Computed values

DFT (r2SCAN) gives the (01-11) surface of TiVGeC (P-3m1) a surface formation energy of 2.09 J/m2.
DFT (r2SCAN) gives the (105) surface of TaMo7 (Immm) a surface formation energy of 3.28 J/m2.
DFT (r2SCAN) predicts that a (110)-oriented surface of Mg2Ag (No. 139) has a surface formation energy of 0.86 J/m2.
PBEsol, at 300 K with vibrations predicts that Mn6Ga2C (No. 123) has a PBEsol volume at 300 K including vibrational effects of 11.30 Å3/atom.